At the r2SCAN+rVV10 level, Be<sub>10</sub>P<sub>2</sub>Se<sub>7</sub> [P4<sub>2</sub>/nmc, no. 137] shows a theoretical E<sub>P</sub> at the smallest direct gap of 0.00 eV.
At the r2SCAN+rVV10 level, BaSnTeS [P4/nmm] shows a theoretical E<sub>P</sub> at the smallest direct gap of 2.39 eV.
At the r2SCAN+rVV10 level, InSnCl3 [Cmc21] shows a theoretical E<sub>P</sub> at the smallest direct gap of 1.37 eV.
According to r²SCAN, HgAsS3 [P-1] (gap: HSE06, wavelength: 589, thickness: 500) has a theoretical E<sub>P</sub> at the smallest direct gap of 0.19 eV.